r²SCAN+U run on orthorhombic rubidium lithium cobalt oxide RbLiCoO3 [Cmcm, No. 63] finished: net magnetization = 0.00 μ_B/atom